{"compound": "AlBeGaTe4", "space_group": "No. 82", "system": "under biaxial strain of -0.8% in the (001) plane", "method": "PET-MAD-S 1.6+D3(BJ) (machine-learned potential)", "volume per atom [Å^3/atom]": 28.1}
{"compound": "Ba4HfO8Sn", "space_group": "No. 65", "method": "DFT (r2SCAN)", "CBM effective mass [m_0]": 0.54}
{"compound": "AgCuS4Sr2", "space_group": "No. 12", "method": "DFT (r2SCAN)", "remark": "doubtful: the gap is so narrow that the bands may be inverted", "CBM effective mass [m_0]": 0.33}
{"compound": "LaLiO2", "space_group": "No. 166", "method": "DFT (PBEsol)", "lowest zone-centre optic mode frequency (negative when imaginary) [1/cm]": 162.3, "direction-averaged optical dielectric constant": 3.604, "long-wavelength index of refraction (isotropic average)": 1.899, "refractive index difference ne − no": -0.280}